At the r²SCAN+rVV10 level, B8 BeS shows an energy relative to the wurtzite structure of 544.9 meV/atom. At the RPA@r²SCAN level, GaN (P6<sub>3</sub>/mmc, #194) shows an energy relative to the wurtzite structure of 622.8 meV/atom.